| compound | space group | case | method | remark | result | expt. |
|---|---|---|---|---|---|---|
| Lu2SSe2 | Immm, no. 71 | - | r²SCAN | - | hole mass (harmonic mean over directions) 0.381 m_e | - |
| Cs3MnO4 | I-42m, no. 121 | on the lattice of Cs3ReO4 | mTASK | doubtful | electron effective mass 6.51 m_e | - |
| Cu2AuIn | P4/mmm, no. 123 | - | GGA-PBEsol | - | formation energy -0.08 eV/atom | - |
| Cd3Hg2ZnS6 | P3m1 | - | HSEsol | - | computed band gap 1.21 eV | - |
| Ba3In2O6 | I4/mmm, no. 139 | - | HSE | - | refractive index at 589 nm 2.052; extinction coefficient at 589 nm 0.000; refractive index at 193 nm 2.303; extinction coefficient at 193 nm 0.386 | - |
| YZn2Tl | Cmcm, no. 63 | - | PET-OMAD-S (machine-learned potential) | without LO-TO splitting | highest zone-center phonon 214 cm-1 | - |
| LaYBi2 | P4/mmm | - | HSEsol | - | computed band gap 0.00 eV | - |
| ScTi3Bi2P2 | P3m1, no. 156 | - | HSE | - | computed band gap 0.00 eV | - |
| UCoP2 | P4/nmm, no. 129 | +3% uniaxial strain along [001] | LDA | - | density of states within about 0.2 eV of the Fermi level 1.734 states/eV per atom; spin polarisation near the Fermi level 44.44 %; largest spin moment on one atom 0.962 μB | - |
| Cd3Zn3S4Se2 | C2/m | - | GGA-PBEsol | - | formation energy -0.49 eV/atom | - |
| Cd4S2SeTe | P3m1, no. 156 | -1% uniaxial strain along [0001] | GGA-PBEsol | - | volume 27.5 Å³/atom | - |
| double perovskite strontium aluminum tantalate | - | - | LDA | doubtful: it includes the strain energy of another functional's geometry | formation energy -3.51 eV/atom | - |
| SrBa2Te3 | P-3m1 | - | PET-OMat-S (machine-learned potential) | - | formation energy -1.78 eV/atom | - |
| SnGe3Si10 | R3m | +2% biaxial strain in the (0001) plane | HSE | - | computed band gap 0.30 eV | - |
| Y4Ir3Au | P4/mmm, no. 123 | - | r²SCAN | - | formation energy -0.94 eV/atom | - |
| Hg4CdSe4Te | Imm2, no. 44 | - | GGA-PBEsol | - | volume 30.0 Å³/atom | - |
| Fe6CN2 | P-31m, no. 162 | at 15 GPa | optB86b-vdW | - | density of states within about 0.2 eV of the Fermi level 1.089 states/eV per atom; spin polarisation near the Fermi level -42.07 %; largest spin moment on one atom 1.225 μB | - |
| strontium orthovanadate | R-3m, no. 166 | +3% biaxial strain in the (0001) plane | GGA-PBEsol | - | computed smallest direct gap 3.730 eV | unstrained Sr3V2O8 (rhombohedral, R-3m): optical gap 3.85 eV (fundamental absorption boundary, optical absorption) |
| silicon disulfide | C2/m, no. 12 | - | r²SCAN | doubtful: it relaxed to a cell whose proportions differ from the given one's by over 8% | hole mass (harmonic mean over directions) 1.433 m_e | - |
| Ag2HgSnS4 | Ama2, no. 40 | - | SevenNet-l3i5 (machine-learned potential) | - | lowest optical phonon at the zone centre (negative if imaginary) 26.25 cm⁻¹ | - |
| C4F6 | R-3m, no. 166 | - | PBEsol+D3(BJ) | - | volume 11.9 Å³/atom | - |
| Pb2STe | P4/mmm, no. 123 | - | LDA | - | volume 29.4 Å³/atom | - |
| Eu3SnZnTe5 | R3m, no. 160 | -1.5% biaxial strain in the (0001) plane | GGA-PBEsol | - | largest spin moment on one atom 6.844 μB; energy relative to the unstrained cell 2.556 meV/atom; mean in-plane stress, positive in tension -0.895 GPa | - |
| TaNbPt3 | P4mm, no. 99 | - | PET-OMat-S (machine-learned potential) | - | volume 16.7 Å³/atom | - |